Calculated properties

We ran r2SCAN+rVV10 with HSE06 band edges on 1L HfS2/RuAl(110) (remark: the sheet didn't stay whole; this method failed a lab check: a barrier's change between two contacts, against spectra) and found that its n-type Schottky barrier is 0.505 eV and its p-type Schottky barrier is 1.548 eV. When P6/mmm ZrB2(11-20) on top of P42/nmc HfO2(001) is calculated with r2SCAN+rVV10 with HSE06 band edges (remark: this method failed a lab check: a barrier's change between two metals on one substrate), the n-type Schottky barrier is 2.14 eV and the p-type Schottky barrier is 4.17 eV. We ran r2SCAN+rVV10 with HSE06 band edges on Fm-3m Au(111) on Fm-3m Ba2MgWO6(111) (remark: this method failed a lab check: a barrier's change between two metals on one substrate) and found that its n-type Schottky barrier is 2.69 eV and its p-type Schottky barrier is 1.60 eV. We ran r2SCAN with HSE06 band edges on the IrSn/6H-SiC(0001) interface (remark: this method failed its lab check) and found that its n-type Schottky barrier is 0.63 eV and its p-type Schottky barrier is 2.28 eV. When the VH2/3C-SiC(110) interface is calculated with r2SCAN with HSE06 band edges (remark: this method failed its lab check), the n-type Schottky barrier is 0.33 eV and the p-type Schottky barrier is 1.89 eV. We ran r2SCAN+rVV10 with HSE06 band edges on Pmmn Cu3Ge(001) on top of C2/c MgGeO3(110) (remark: this method failed a lab check: a barrier's change between two metals on one substrate) and found that its n-type Schottky barrier is 0.37 eV and its p-type Schottky barrier is 4.22 eV. We ran r2SCAN with hybrid band edges on a-Al0.7Si0.3O0.37N0.86 deposited on 4H-SiC (remark: a learned potential made the glass; this method failed a lab check: barrier for electrons) and found that its conduction band offset ΔEc (positive if lower in 4H-SiC) is 0.912 eV. When B in place of Si at the interface of CoSi2(110) on Si(110) (1.59×10¹⁴ per cm²) is calculated with HSE (remark: another sort of site lies lower; an idealized interface; the same calculation in r2SCAN failed its lab check), the Schottky barrier height for electrons is 0.99 eV and the ΦBp is 0.16 eV. We ran r2SCAN with HSE06 band edges on NiAl on Si(111) (remark: this method failed its lab check) and found that its n-type Schottky barrier is 0.61 eV and its p-type Schottky barrier is 0.51 eV. We ran r2SCAN+rVV10 with HSE06 band edges on Pm-3m TbHg(110) on top of Ima2 Ca2Ga2O5(010) (remark: this method failed a lab check: a barrier's change between two metals on one substrate; 4f levels left out) and found that its n-type Schottky barrier is 0.40 eV and its p-type Schottky barrier is 3.60 eV. We ran r2SCAN+rVV10 with HSE06 band edges on the interface between Zn(0001) and rock salt-structured MgO(001) and found that its n-type Schottky barrier is 3.48 eV. We ran r2SCAN with HSE06 band edges on the PdSb/4H-SiC(0001) interface (remark: this method failed its lab check) and found that its n-type Schottky barrier is 1.45 eV and its p-type Schottky barrier is 1.68 eV. When the Pb/InAlP2(110) interface is calculated with r2SCAN with HSE06 band edges (remark: this method failed a lab check: a barrier's change between two contacts on one III–V crystal; this method failed a lab check: a barrier's change between two nitrides or other such compounds on Si or Ge), the n-type Schottky barrier is 1.29 eV and the p-type Schottky barrier is 0.95 eV. We ran r2SCAN+rVV10 with HSE06 band edges on P63/mmc Pr(0001) on top of C2/c Ba2ZnO3(001) (remark: this method failed a lab check: a barrier's change between two metals on one substrate; 4f levels left out) and found that its n-type Schottky barrier is 0.23 eV and its p-type Schottky barrier is 4.24 eV. We ran r2SCAN+rVV10 with HSE06 band edges on Fm-3m InTe(111) on top of C2/c CaAl4O7(110) (remark: this method failed a lab check: a barrier's change between two metals on one substrate) and found that its n-type Schottky barrier is 2.29 eV and its p-type Schottky barrier is 3.59 eV. When the AuAl2/Si(111) interface is calculated with r2SCAN with HSE06 band edges (remark: this method failed its lab check), the n-type Schottky barrier is 0.78 eV and the p-type Schottky barrier is 0.34 eV.